Calculated properties

Cr1 Mn1 Pd6 in P4/mmm, No. 123 | PET-OMat-S (machine-learned potential) | elastic modulus C44: 85.66 GPa | Poisson's ratio νH in the Hill approximation: 0.302 | polycrystalline longitudinal elastic wave velocity vl: 4.452 km s⁻¹ | shear sound speed (polycrystalline): 2.370 km s⁻¹ | elastic Debye temperature θD: 320.1 K
ScTi4In5 in P4/mmm | PET-OMat-S (machine-learned potential) | elastic modulus C44: 71.03 GPa | Poisson's ratio νH in the Hill approximation: 0.266 | polycrystalline longitudinal elastic wave velocity vl: 4.669 km s⁻¹ | shear sound speed (polycrystalline): 2.638 km s⁻¹ | elastic Debye temperature θD: 322.7 K